Calculated properties

r2SCAN, of the electrons alone, at long wavelengths predicts that monoclinic VKCl6 (#15) has a refractive index n of 2.425 and a birefringence Δn of 0.221.

r2SCAN+rVV10 gives triclinic Mo2V2LiNaO12 (#1) a modulus of rigidity of 45 GPa and a Young modulus of 114 GPa.

r²SCAN predicts that HfTa2Nb5 (R3m) has a bulk modulus of 169 GPa.

r²SCAN gives tetragonal NbSnGaO6 (#82) a volume of 11.3 Å³ per atom.

r²SCAN gives rhombohedral Ti4Be2MgN6 (#160) a bulk modulus of 251 GPa.

G0W0@r2SCAN gives AlS2 (R3m) an electron λ_inel (5 eV, G₀W₀) of 1.0 nm, a G0W0 hole lifetime at 2 eV of 1.7 fs and a hole IMFP at 2 eV (G0W0) of 0.9 nm.

r2SCAN+rVV10 predicts that trigonal ordered InSb0.125P0.875 (#156) has a bulk modulus of 66 GPa.

r2SCAN+rVV10 predicts that orthorhombic Tl2GeTe4 (#62) has a bulk modulus of 25 GPa.

r²SCAN gives monoclinic TaLi5O5 (#12) an electronic contribution to the dielectric constant from r2SCAN of 3.39.

r2SCAN+rVV10 predicts that a tetragonal PtBa4Sb2(100) slab (#122) has a γ_surf of 0.58 J/m2.

r2SCAN+rVV10 gives RhSiSe (P21/c) (temperature: 300, grain: 20) a r2SCAN-BTE phonon thermal conductivity at room temperature, maximised over all directions of 28.13 W/(m·K), an average LTC at room temperature excluding isotope scattering, from r2SCAN Boltzmann transport calculations of 25.13 W/(m·K), a 4ph scattering rate Γ_4ph normalised by the total rate for heat-carrying modes at room temperature (BTE with r2SCAN force constants) of 2.4 %, a κ-weighted median phonon MFP (r2SCAN, BTE, 300 K) of 101.0 nm, a lattice thermal conductivity along the a axis at room temperature from the Boltzmann transport equation with r2SCAN of 21.49 W/(m·K) and a r2SCAN lattice thermal conductivity κL in the b direction at room temperature from the phonon Boltzmann equation of 28.13 W/(m·K).

derived from displacements and Berry phases for the dielectric response (r2SCAN+U) predicts that NiTa2O6 (P42/mnm) has an ω_min of the polar optical modes of 195 1/cm.

HSE06 predicts that cubic NF3 (#205) has a computed minimum direct band gap of 9.20 eV.

r²SCAN predicts that hexagonal TiZr2B6 (#191) has a ρph(300 K) along the best-conducting direction (r2SCAN, SOC-corrected where applicable) of 5.78 μΩ·cm.

HSE06+D3 predicts that GaSbI (Pnna) has a ΔHf of -0.24 eV/atom.

r²SCAN gives a tetragonal TlPO3(102) slab (#114) a γ_surf of 0.14 J/m2.

r²SCAN gives trigonal Ca2NaC6S2 (#156) a net magnetization of 0.00 μB per atom.

r²SCAN gives a tetragonal Ni2Fe(101) slab (#139) a γ_surf of 2.50 J/m2.

HSE06 gives Pb3CuSbSe5 (P3m1) a volume of 27.0 Å³ per atom.

an optimally tuned hybrid (PBE-based) predicts that bct-BN has a computed Eg^dir − Eg (optimally tuned hybrid) of 1.24 eV, a tuned amount of Fock exchange in the short range of 29.7 % and a spread of the Wannier function used for tuning of 1.17 Å².

r2SCAN, with a core hole gives Ti2SeS3 (P-3m1) (element: Ti) a mean Ti 2p3/2 core-level binding energy from core-hole calculations of 455.23 eV and a maximum Ti 2p3/2 BE difference between sites of 0.12 eV.

r²SCAN predicts that an orthorhombic Nb3O7F(210) slab (#59) (remark: may be polar) has a γ_surf of 0.84 J/m2.

r2SCAN+U gives monoclinic WSrO4 (#14) a modulus of rigidity of 44 GPa and a Young modulus of 114 GPa.

In experiments on NiS (NiAs type, P63/mmc), the bulk modulus is 156 GPa (diamond-anvil powder XRD). r2SCAN, Reuss's bound at 300 K gives cubic NiS (#225) a r2SCAN Reuss-averaged bulk modulus at room temperature of 104.1 GPa.